According to DFT-PBEsol, the band of the O-H stretch of weakly hydrogen-bonded OH bonded to Si (the lower in wavenumber of 2 such; one mode per cell) at the reacting site before the step O-H* + HfCp(NMe2)3 → O-Hf(NMe2)3* + CpH on hydroxylated (101) face of α-cristobalite SiO2 with 4.9 OH nm⁻² present as single silanols (slab model with a cell area of 1.6 nm²) (remark: not checked against measurements; rough, from few k-points) has an infrared intensity (per cell, summed over both in-plane directions) of 540 km/mol.